First-principles data

* dissociation step *I2 → 2 *I on the (111) facet of Al₃Sc terminated by both Al and Sc: harmonic transition-state theory on rev-vdW-DF2 (remark: this method missed its lab check on barriers; no saddle, as the path falls straight to the products; a reactant or product has no intact minimum) lg(k_rev/s⁻¹) at 300 °C, site-normalised, unit coverages -6.8
* intermediate in the gas-phase ligand-exchange reaction TiBr₄ + AlCl₃ → TiBr₃Cl + AlBrCl₂, 2S+1 = 1, both reactant-side and product-side bonds present: PW6B95-D3(BJ)//ωB97X-D3(BJ) (remark: not checked against measurements) enthalpy minus the summed enthalpies of the isolated reactants, all at 298 K -58.3 kJ/mol